Calculated properties

At the r2SCAN+rVV10 level, the reaction OH* + tBuOH → OtBu* + H2O (surface group's replacement) on hydroxylated anatase TiO2(001), with 4.7 terminal OH per nm² (1.28 nm² cell) shows a Bader charge on the reacting Ti atom in the transition state of 2.33 e and a Bader charge on the reacting H atom in the transition state of 0.64 e.

According to r2SCAN+rVV10, the reaction SiMe3(NHSiMe3) → SiMe3* + NHSiMe3* (dissociative adsorption) on uncovered TiN(100) surface (A = 1.16 nm² per surface cell) (remark: crowded by its periodic images; its electronic state is in doubt) has a Bader charge on the reacting Ti atom in the transition state of 1.96 e and a Bader charge on the reacting Si atom in the transition state of 2.95 e.